Computed values

According to MACE-MPA-0+D3(BJ) (machine-learned potential), MgSn₃Zn₂O₆ (#6) (-1% (001) biaxial strain) has an energy relative to the unstrained cell of 0.976 meV/atom and a mean in-plane stress, positive in tension of -1.023 GPa.